the reaction (CH3)2NNH2* → CH3N(CH2)NH2* + H* on Ru(0001) precovered with 1.9 chd per nm², 1.59 nm² cell, chd: 1,3-cyclohexadiene by optB88-vdW//rev-vdW-DF2 (remark: the same calculation in rev-vdW-DF2 missed its lab check on clean surfaces' barriers; the clean surface's cell may differ in width) => energy of the transition state less that on the clean surface, both relative to the gas 0.40 eV
Si/Ti-terminated C54-TiSi2(131) with one Si atom 4.6 Å below the surface replaced by Mo, indexed with a < b < c by r2SCAN+rVV10 on rescaled rev-vdW-DF2 geometries (remark: the same calculation in rev-vdW-DF2 missed its lab check on pure metals) => substitution energy (Mo taken from solid Mo, Si returned to solid Si) 1.76 eV